Computed values

Ru2PtCuAl2 (P4/mmm, tetragonal) | GAM (remark: doubtful: it includes the strain energy of another functional's geometry) | energy of formation: -0.38 eV/atom
MgCdSc3Ag (I4/mmm) | DFT-HSE06 | energy of formation: -0.23 eV/atom
SrCaCr2O8 (C2/m) | DFT-PBEsol | energy of formation: -2.41 eV/atom
Mg2Hg3Zn2Te7 (Cm) | DFT-HSE06 | energy of formation: -0.58 eV/atom
C40 tantalum digermanide | DFT-PBEsol | energy of formation: -0.32 eV/atom
ordered In0.5Ga1.5S3 (P1, triclinic) | DFT-HSE06 | energy of formation: -0.74 eV/atom
ordered Sn0.6Si0.4 (Imm2, orthorhombic) | N12 (remark: doubtful: it includes the strain energy of another functional's geometry) | energy of formation: 0.15 eV/atom
CaC12 (P6/mmm) | r²SCAN+D3(BJ) | energy of formation: -0.10 eV/atom